DFT results

Crystal; Symmetry; System; Method; Result
CsTiF4; P4/mmm; kelvin: 600; PBEsol+DMFT on the frontier bands at 600 K, paramagnetic; "PM-phase bandgap Eg with the frontier bands treated in DMFT 6.6 eV; persistent local magnetic moment along one axis in the paramagnetic state (frontier-band DMFT) 1 μ_B; instantaneous m_loc along one axis (DMFT, frontier bands) 1 μ_B"
Ba2FeO4; Cmce; bands: r2scan, kelvin: 600; r2SCAN+DMFT on the frontier bands at 600 K, paramagnetic; "PM-phase bandgap Eg with the frontier bands treated in DMFT 1.4 eV; persistent local magnetic moment along one axis in the paramagnetic state (frontier-band DMFT) 4 μ_B; instantaneous m_loc along one axis (DMFT, frontier bands) 3.97 μ_B"
BaCrTeO6; Cc; bands: r2scan, kelvin: 600; r2SCAN+DMFT on the frontier bands at 600 K, paramagnetic; "PM-phase bandgap Eg with the frontier bands treated in DMFT 2.8 eV; persistent local magnetic moment along one axis in the paramagnetic state (frontier-band DMFT) 2 μ_B"
VOF2; P4/nmm; kelvin: 600; PBEsol+DMFT on the frontier bands at 600 K, paramagnetic; "PM-phase bandgap Eg with the frontier bands treated in DMFT 3.8 eV; persistent local magnetic moment along one axis in the paramagnetic state (frontier-band DMFT) 1 μ_B; instantaneous m_loc along one axis (DMFT, frontier bands) 1 μ_B"
CoSbOF3; C2/m; kelvin: 600; PBEsol+DMFT on the frontier bands at 600 K, paramagnetic; "PM-phase bandgap Eg with the frontier bands treated in DMFT 4.5 eV; persistent local magnetic moment along one axis in the paramagnetic state (frontier-band DMFT) 3 μ_B; instantaneous m_loc along one axis (DMFT, frontier bands) 3 μ_B"
KVOF3; Amm2; kelvin: 600; PBEsol+DMFT on the frontier bands at 600 K, paramagnetic; "PM-phase bandgap Eg with the frontier bands treated in DMFT 6.8 eV; persistent local magnetic moment along one axis in the paramagnetic state (frontier-band DMFT) 1 μ_B; instantaneous m_loc along one axis (DMFT, frontier bands) 1 μ_B"